Calculated properties

La2ZnTiO6 (P21/c), (010) surface, 11.2 Å film / BEEF-vdW / valence band maximum below the vacuum level 6.06 eV
Ba3MgY3Se8 (R-3m), neutral Y vacancy, 30-atom cell / r2SCAN / mean outward displacement of first-shell atoms from the defect site 0.104 Å / max. displacement of host atoms 0.199 Å
ZrSn2Se6 (zirconium tin selenide) (#164), neutral selenium self-interstitial, 36 atoms per supercell / RS-DDH / calculated largest energy gap near the Fermi level 0.443 eV / calculated energy gap between occupied and unoccupied states 0.443 eV
Ba2AuP (R-3m), neutral H interstitial, 28-atom cell / DD-RSH-CAM / calculated largest energy gap near the Fermi level 0.945 eV / net spin magnetic moment per cell 1 Bohr magnetons / maximum site-projected spin moment 0.013 Bohr magnetons
CdHg4SSe4 (#44), neutral sulfur self-interstitial, 30-atom simulation cell, with respect to the elemental phases / PET-OMAD-S (machine-learned potential) / E_form 1.06 eV
NaFeP (sodium iron phosphide) (#129), (100) slab, 11.3 Å thin film / r2SCAN (remark: doubtful) / mean density of states in a window of roughly ±0.2 eV centred on E_F 0.348 states/eV per atom / spin polarisation near the Fermi level 18.27 % / maximum site-projected spin moment 2.781 Bohr magnetons
InAl2NP2 (#44), (100) slab, 5.6 Å thin film / vdW-DF2 / valence band maximum below the vacuum level 5.47 eV
Ga8P3As3Sb2 (Amm2), Sn substituting for Ga (next to 4 As), 1 in 16 / HSE06 / calculated largest energy gap near the Fermi level 0.713 eV / calculated energy gap between occupied and unoccupied states 0.000 eV
WMo2Al intermetallic (#131), substitutional rhenium impurity at the tungsten site, site fraction 1/8 / r²SCAN-L (remark: doubtful: it includes the strain energy of another functional's geometry) / ΔE_sub -0.25 eV
YHfP2 (yttrium hafnium phosphide) (#166), (11-20) slab, 3.8 Å thin film / mBEEF / work function φ 3.40 eV
Sn5Ge2Si3 (Imm2), neutral Ge vacancy (site 2 of 2), 30-atom cell / PBEsol / mean density of states in a window of roughly ±0.4 eV centred on E_F 0.271 states/eV per atom
Rb2MgCl2I2 (#139), (100) slab, 12.7 Å thin film / mBEEF / EA 1.89 eV
Mo3Se3I (#148), neutral antisite iodine on the molybdenum sublattice, 28 atoms per supercell / HSE06 / mean density of states in a window of roughly ±0.4 eV centred on E_F 0.232 states/eV per atom
Ti4FeNi intermetallic (#65), (100) slab, 8.4 Å thin film / PBEsol+DMFT / calculated electronic band gap 0.00 eV
Sr2Ru3O8 (strontium ruthenium oxide) (#12), (110) slab, 5.4 Å thin film / r2SCAN / mean NN distance 1.977 Å / slab thickness d between the centres of the outermost atoms 3.945 Å / shortest interatomic distance d_min 1.776 Å
CaAg3In intermetallic (#107) / N12 (remark: doubtful: it includes the strain energy of another functional's geometry) / ΔH_f -0.08 eV atom⁻¹
FeCo2 intermetallic (#160), substitutional iridium impurity at the cobalt site (16-fold site), site fraction 1/16 / vdW-DF-cx / mean density of states in a window of roughly ±0.4 eV centred on E_F 1.146 states/eV per atom / spin polarisation near the Fermi level -39.26 % / net spin magnetic moment per cell 42.58 Bohr magnetons / maximum site-projected spin moment 2.685 Bohr magnetons
Ta2WSe4Te2 (#156), substitutional arsenic impurity at the selenium site (site 2 of 4), site fraction 1/16 / HSE06 (remark: doubtful: it includes the strain energy of another functional's geometry) / ΔE_sub 1.68 eV
Y6Si2AsTe3 (P-1), neutral Te vacancy (site 2 of 2), 36-atom cell, from the pure elements / SevenNet-0 (machine-learned potential) / E_form 3.60 eV
WC-type ruthenium monoboride / r2SCAN / mean density of states in a window of roughly ±0.4 eV centred on E_F 0.284 states/eV per atom
Au4In4TeSe7 (Pm) / PBEsol / electron band mass 0.33 m_0
Ba2SrBr6 (barium strontium bromide) (#157) / HSE06 / calculated largest energy gap near the Fermi level 4.810 eV / calculated energy gap between occupied and unoccupied states 4.810 eV
TiVSn intermetallic (#139) / PBEsol / ΔH_f -0.22 eV atom⁻¹
Nb3Te4 (niobium telluride) (#176), substitutional vanadium impurity at the niobium site, site fraction 1/12 / r2SCAN / ΔE_sub 0.61 eV
Sc2GaAlN4 (scandium gallium aluminum nitride) (#82), neutral nitrogen self-interstitial, 32 atoms per supercell / r²SCAN+D3(BJ) / net spin magnetic moment per cell 1 Bohr magnetons / maximum site-projected spin moment 0.180 Bohr magnetons
TaRh4 intermetallic (#139) / r2SCAN / elastic constant C33 422.8 GPa / elastic constant C44 158.4 GPa / ν_VRH 0.295 / longitudinal wave velocity of the polycrystalline aggregate 5.614 km/s / isotropic aggregate V_S 3.025 km/s / Debye temperature Θ_D from the average sound velocity 412.2 K
zinc-blende beryllium telluride, substitutional palladium impurity at the beryllium site, site fraction 1/27 / mBEEF / maximum site-projected spin moment 0.629 Bohr magnetons
MgCuInTe3 (magnesium copper indium telluride) (#8), (010) slab, 6.6 Å thin film / MS0 / valence band maximum below the vacuum level 4.98 eV
MoCu3Se4 (P-43m) / HSE06 / mean density of states in a window of roughly ±0.4 eV centred on E_F 0.586 states/eV per atom
ordered inverse spinel dimagnesium titanate, substitutional vanadium impurity at the magnesium site (6-fold site), site fraction 1/8 / r2SCAN / ΔE_sub 1.18 eV
Pd2Sn3 (P63/mmc), (0001) surface, 19.5 Å film / HSE06 / calculated electronic band gap 0.00 eV
MgAu5Bi intermetallic (#123) / HISS / mean density of states in a window of roughly ±0.4 eV centred on E_F 0.296 states/eV per atom